Computed values

1. Mg3BN3 (P63/mmc): r2SCAN meta-GGA bulk modulus B0 108 GPa
2. CsLiSn2 (P1): r2SCAN+rVV10 calculated minimum direct band gap 0.71 eV
3. Ni3GeBi (P-6m2): r2SCAN+rVV10 calculated VBM–CBM gap 0.00 eV
4. ThIr (Cmcm), (010) surface: r2SCAN meta-GGA vacuum work function 3.85 eV
5. RbKHf4Sb4ON (P4/mmm): r2SCAN meta-GGA mass per unit volume 7.12 g/cc, decomposition energy ΔEd (compound minus competing phases) 29 meV atom⁻¹, cohesion energy 4.94 eV per atom, total DOS at the Fermi energy 0.23 per eV per atom
6. Sn2GeS6 (P-31m): r2SCAN+rVV10 ΔEf -0.43 eV per atom
7. RuB (Pmma): r2SCAN meta-GGA mass per unit volume 9.09 g/cc, decomposition energy ΔEd (compound minus competing phases) 250 meV atom⁻¹, cohesion energy 6.33 eV per atom, total DOS at the Fermi energy 0.34 per eV per atom
8. molybdic oxide (P-62m): r2SCAN meta-GGA total magnetic moment per atom 0.00 μB/atom
9. In3AlN4 (Pmn2_1): r2SCAN meta-GGA total magnetic moment per atom 0.00 μB/atom
10. Hf2ZrO6 (P2_1/c): r2SCAN meta-GGA bulk modulus B0 199 GPa
11. Cs3Ag2H4Br4F5(201) surface (P-42m): r2SCAN+rVV10 (remark: perhaps lowered by a distortion) γ_surf 0.27 J m⁻²
12. Ba5V3O13 (P-3): r2SCAN+U mass per unit volume 4.73 g/cc